First-principles data

[HSE06 hybrid DFT] Sr2Ag2SeSF2 (space group P4mm): electronic part of the relative permittivity (εel) = 4.72, index of refraction = 2.17, double refraction = 0.233, normal-incidence reflectivity from ε∞ = 0.137, electronic polarisability = 20.6 Å³ per formula unit
[r2SCAN meta-GGA] CaNiSi2 (space group Cmcm): dω_max/dP = 6.2 cm-1/GPa, −∂ln ν/∂ln V for the topmost phonon mode = 1.44, minimum mode Grüneisen parameter for frequencies at or above 50 cm-1 = 0.9, bulk modulus = 100 GPa
[r2SCAN meta-GGA] magnesium dititanate (space group P2_1): electronic part of the relative permittivity (εel) = 4.67, ionic permittivity = 18.2, index of refraction = 2.16, double refraction = 0.089, normal-incidence reflectivity from ε∞ = 0.135, electronic polarisability = 11.9 Å³ per formula unit; vs observed: MgTi2O5 (Cmcm): refractive index 2.11 (at 589 nm, least principal value)
[r2SCAN meta-GGA] CuAuSe2S2 (space group P2_1/m): rms vibrational amplitude of Cu in the a direction at 298 K = 0.140 angstrom, √⟨u_b²⟩ of Cu at 298 K = 0.112 angstrom, rms vibrational amplitude of copper in the c direction at 298 K = 0.110 angstrom, rms vibrational amplitude of Au in the a direction at 298 K = 0.101 angstrom, √⟨u_b²⟩ of Au at 298 K = 0.087 angstrom, rms vibrational amplitude of gold in the c direction at 298 K = 0.087 angstrom
[r2SCAN meta-GGA] Cd2Si2As3P (space group C2): specific heat at constant volume at 298 K = 0.333 kJ/(kg K)
[r2SCAN meta-GGA] Bi7O5F11 (space group C2), T = 300 K: phonon frequency below which 50% of the heat is carried = 30 1/cm, phonon frequency below which 90% of the heat is carried = 173 1/cm
[r²SCAN+U] Rh2O3(II)-type iron sesquioxide: magnetic moment = 0.00 Bohr magnetons per atom; vs observed: Fe2O3 (phase not stated): saturation moment per atom 0.48 μB (saturation moment at 0 K, printed per Fe atom, ferromagnetic form)
[HSE06+SOC] Ag2HgSiTe2Se2 (space group C2), n-type conduction: thermoelectric power at 300 K and a carrier density of 1e+18 cm⁻³ = -244 uV/K, thermoelectric power at 300 K and a carrier density of 1e+19 cm⁻³ = -91 uV/K, thermoelectric power at 300 K and a carrier density of 1e+20 cm⁻³ = -61 uV/K
[HSE06 hybrid DFT] Ba2MoO5 (space group P1): electronic part of the relative permittivity (εel) = 3.17, index of refraction = 1.78, double refraction = 0.050, normal-incidence reflectivity from ε∞ = 0.079, electronic polarisability = 15.6 Å³ per formula unit
[HSE06+SOC] BaTiO3 (space group Amm2), holes: largest ratio of power factor to scattering time at 300 K = 25 ×10¹⁰ W/(m K² s), largest ratio of power factor to scattering time at 600 K = 53 ×10¹⁰ W/(m K² s), largest ratio of power factor to scattering time at 900 K = 78 ×10¹⁰ W/(m K² s)
[r2SCAN meta-GGA] Ru2Zn3Sn2 (space group Pnma), Zn 2p core level, reference: zinc, in space group 194: XPS binding energy referenced to EF = 1021.46 eV, core-level shift = -0.34 eV, core-level shift in the initial-state approximation = -0.50 eV, screening correction to the initial-state core-level shift = 0.16 eV
[r2SCAN meta-GGA] CsRb2PdF5 (space group P4/mbm): average longitudinal optical (LO) phonon energy = 21 meV